aqueous [Ba(C2H6O7P2)(H2O)7], tricapped trigonal prismatic, singlet, ligand bound by 2 phosphoryl O, protonated at alcohol O and phosphoryl O ×2; ligand, in any protonation state: 1-hydroxyethane-1,1-diphosphonate
functional: ωB97M-V/SMD//B3LYP-D4 with no outer waters
lowest barium–phosphoryl O Wiberg bond order: 0.04
highest Wiberg bond order from Ba to the ligand's phosphoryl O: 0.06
largest Wiberg index between barium and any aqua ligand: 0.04